a-TiTaZr (atomic ratio Ti:Ta:Zr = 60:20:20) by DFT (r2SCAN) (remark: a learned potential made the glass; some cells are partly ordered) → phonon heat capacity Cv(100 K) in the harmonic approximation 0.198 J/(g K), phonon heat capacity Cv(150 K) in the harmonic approximation 0.245 J/(g K), phonon heat capacity Cv(200 K) in the harmonic approximation 0.266 J/(g K), phonon heat capacity Cv(250 K) in the harmonic approximation 0.278 J/(g K), phonon heat capacity Cv(300 K) in the harmonic approximation 0.284 J/(g K), phonon heat capacity Cv(400 K) in the harmonic approximation 0.291 J/(g K)
melt-quenched amorphous tin zinc hafnium oxide (Zn/(Sn+Zn+Hf) = 0.2, Hf/(Sn+Zn+Hf) = 0.19) by r²SCAN+rVV10 (remark: a learned potential made the glass) → phonon heat capacity Cv(100 K) in the harmonic approximation 0.153 J/(g K), phonon heat capacity Cv(150 K) in the harmonic approximation 0.227 J/(g K), phonon heat capacity Cv(200 K) in the harmonic approximation 0.285 J/(g K), phonon heat capacity Cv(250 K) in the harmonic approximation 0.328 J/(g K), phonon heat capacity Cv(300 K) in the harmonic approximation 0.359 J/(g K), phonon heat capacity Cv(400 K) in the harmonic approximation 0.399 J/(g K)
a-Fe–Nb–Si–B (76 at.% Fe, 2 at.% Nb, 13 at.% Si and 9 at.% B) by DFT (r2SCAN) (remark: a learned potential made the glass) → phonon heat capacity Cv(100 K) in the harmonic approximation 0.237 J/(g K), phonon heat capacity Cv(150 K) in the harmonic approximation 0.336 J/(g K), phonon heat capacity Cv(200 K) in the harmonic approximation 0.393 J/(g K), phonon heat capacity Cv(250 K) in the harmonic approximation 0.427 J/(g K), phonon heat capacity Cv(300 K) in the harmonic approximation 0.448 J/(g K), phonon heat capacity Cv(400 K) in the harmonic approximation 0.472 J/(g K)
amorphous Zr88Y12 oxynitride with 23% N by r²SCAN+rVV10 (remark: a learned potential made the glass) → phonon heat capacity Cv(500 K) in the harmonic approximation 0.520 J/(g K), phonon heat capacity Cv(600 K) in the harmonic approximation 0.536 J/(g K)
amorphous Fe41Co28B19P12 by DFT (r2SCAN) (remark: a learned potential made the glass) → phonon heat capacity Cv(500 K) in the harmonic approximation 0.519 J/(g K), phonon heat capacity Cv(600 K) in the harmonic approximation 0.530 J/(g K)
melt-quenched amorphous silicon titanium niobium oxide (Ti/(Si+Ti+Nb) = 0.31, Nb/(Si+Ti+Nb) = 0.3) by r²SCAN+rVV10 (remark: a learned potential made the glass) → phonon heat capacity Cv(500 K) in the harmonic approximation 0.747 J/(g K), phonon heat capacity Cv(600 K) in the harmonic approximation 0.783 J/(g K)
melt-quenched amorphous silicon aluminum oxide (Al/(Si+Al) = 0.36) by r²SCAN+rVV10 (remark: a learned potential made the glass) → phonon heat capacity Cv(500 K) in the harmonic approximation 0.985 J/(g K), phonon heat capacity Cv(600 K) in the harmonic approximation 1.05 J/(g K)
melt-quenched amorphous lanthanum aluminum hafnium oxide (Al/(La+Al+Hf) = 0.33, Hf/(La+Al+Hf) = 0.32) by r²SCAN+rVV10 (remark: a learned potential made the glass) → phonon heat capacity Cv(100 K) in the harmonic approximation 0.152 J/(g K), phonon heat capacity Cv(150 K) in the harmonic approximation 0.224 J/(g K), phonon heat capacity Cv(200 K) in the harmonic approximation 0.281 J/(g K), phonon heat capacity Cv(250 K) in the harmonic approximation 0.323 J/(g K), phonon heat capacity Cv(300 K) in the harmonic approximation 0.354 J/(g K), phonon heat capacity Cv(400 K) in the harmonic approximation 0.395 J/(g K)